Computed values

compound, system, method, remark, result
V_O near the m-ZrO2(001)/a-SiO2 interface, "distance to interface 2 = 0.6 Å, in a-SiO2, nearest neighbors 1 × Si, 1 × Zr", HSE06, one site in one model; this method missed its lab check, effective correlation energy U_eff at charge state 0 1.72 eV; effective correlation energy U_eff at charge state -1 0.60 eV
interstitial H near the Al2O3/Si(001) interface, "3.7 Å deep in the Si from interface 1, upper Si(001) surface facing Al2O3, bonds to 2 Si at charge +1 vs. 1 Si at charge -1", TASK, one site in one model; its depth differs with its charge; the same calculation in HSE06 missed its lab check, effective correlation energy U_eff at charge state 0 0.18 eV
C interstitial near the interface of SiO2 on both c-plane faces of 4H-SiC (model no. 3), "1.9 Å into the 4H-SiC from interface 1 (4H-SiC Si face (0001) against SiO2), q=+2 bonding 1 C + 2 Si, q=-2 bonding 4 Si", TASK, one site in one model; the defect moves or rebonds away from this site; its depth differs with its charge; the same calculation in HSE06 missed its lab check, effective correlation energy U_eff at charge state +1 0.32 eV; effective correlation energy U_eff at charge state 0 1.00 eV; effective correlation energy U_eff at charge state -1 0.91 eV
interstitial H near the pseudomorphic Al0.5Ga0.5N/GaN(0001) interface, "2.6 Å into the Al0.5Ga0.5N from interface 2, the N face, (000-1), of GaN against Al0.5Ga0.5N, bonded to 1 Ga + 1 N at charge +1, bonded to 1 Al + 2 Ga at charge -1", HSE06, one site in one model; this method missed its lab check, effective correlation energy U_eff at charge state 0 -1.79 eV
substitutional N on the O site near the interface of Al2O3 on Al0.25Ga0.75N(0001), "amorphous Al2O3 on Al0.25Ga0.75N(0001) (Ga face), interface no. 1, 2.8 Å from the interface into the Al2O3, site with 4 Al nearest neighbours", HISS, one site in one model; includes a wider rearrangement of the stack; its depth differs with its charge; the same calculation in HSE06 missed its lab check, effective correlation energy U_eff at charge state +2 0.23 eV; effective correlation energy U_eff at charge state +1 1.38 eV; effective correlation energy U_eff at charge state 0 -1.21 eV
amorphous gallium zinc oxide (Ga:Zn = 1:2 in atomic ratio) with interstitial oxygen, mean of the values at the individual sites, HSE06 (relaxed in HSE06), "a learned potential made the glass; not checked against measurements, and a related check on crystals missed", effective correlation energy U_eff -0.67 eV
vacant O site near the interface of orthorhombic-phase HfO2(100) on amorphous SiO2, "interface 2, 0.3 Å deep in orthorhombic HfO2, 2 bonds to Hf and 1 to Si", TASK, one site in one model; a nearby site is lower; a lower state of another sort isn't counted; the same calculation in HSE06 missed its lab check, effective correlation energy U_eff at charge state 0 2.78 eV
O interstitial near the amorphous HfO2/amorphous In2O3 interface, "1.1 Å into the amorphous In2O3 from interface 2, bonded to 2 In + 1 O at charge +2, bonded to 1 Hf + 3 In at charge -2", TASK, one site in one model; includes a wider rearrangement of the stack; the defect moves or rebonds away from this site; not converged with the cell's size; the same calculation in HSE06 missed its lab check, effective correlation energy U_eff at charge state -1 -0.73 eV